Calculated properties

tetragonal TiNbO4 in I-4m2, hafnium substituting for titanium, 1 in 5 / PBEsol / total spin moment m_s of the cell 3.005 μB / largest on-site spin moment 0.359 μB
SiGe in Cm, neutral Si vacancy (site 3 of 5), 30-atom cell / r2SCAN (remark: doubtful: the moment doesn't fit the electron count, so bands are partly filled on this k-mesh) / total spin moment m_s of the cell 0.512 μB / largest on-site spin moment 0.109 μB
rhombohedral Na4PBr in R-3m, sulfur substituting for bromine, 1 in 4 / rev-vdW-DF2 (remark: doubtful: the moment doesn't fit the electron count, so bands are partly filled on this k-mesh) / total spin moment m_s of the cell 0.779 μB / largest on-site spin moment 0.086 μB
cubic Zn4SnSiO8 in F-43m, hydrogen substituting for oxygen (1-fold site), 1 in 32 / MACE-MPA-0 (machine-learned potential) / substitutional energy 3.70 eV
monoclinic GaAl2B3N6 in Cm, neutral vacancy on the boron sublattice (site 2 of 3), 36-atom cell / r2SCAN+D4 (remark: doubtful: the moment doesn't fit the electron count, so bands are partly filled on this k-mesh) / total spin moment m_s of the cell 2.313 μB / largest on-site spin moment 0.650 μB
NiRuCuAl in F-43m / PBE / mean density of states in a window of roughly ±0.4 eV centred on E_F 1.049 states/eV per atom / degree of spin polarisation around E_F -33.74 % / largest on-site spin moment 0.476 μB
(110)-oriented D03 Fe3Ga surface in Fm-3m, 6.0 Å film / r2SCAN / mean density of states in a window of roughly ±0.2 eV centred on E_F 0.668 states/eV per atom / degree of spin polarisation around E_F -35.62 % / largest on-site spin moment 2.807 μB
trigonal ScAlN2 in P3m1 / PBE / a 3.317 Å / length of lattice vector c 15.83 Å
monoclinic BiSbSe2Te in P2/m / PBE+D3 / calculated maximum bandgap in the neighbourhood of the Fermi energy 0.293 eV / calculated gap between the highest occupied and lowest unoccupied levels 0.293 eV [measured: BiSbSe2Te (phase not stated): band gap 0.3 eV (single crystal, approximate, bulk gap of topological insulator)]
(0001)-oriented dhcp Al surface, 7.0 Å film / PBEsol / WF 3.98 eV [measured: Al (Fm-3m): work function 4.08 eV (approximate, electrode metal)]
(110)-oriented orthorhombic WMo surface in Cmme, 5.1 Å film / PBE+rVV10L / calculated energy band gap 0.00 eV
D03 Fe3Al, neutral vacancy on the iron sublattice (next to 4 Al and 4 Fe), 32-atom cell / PBE / mean density of states in a window of roughly ±0.4 eV centred on E_F 0.947 states/eV per atom / degree of spin polarisation around E_F -32.59 % / total spin moment m_s of the cell 46.19 μB / largest on-site spin moment 2.429 μB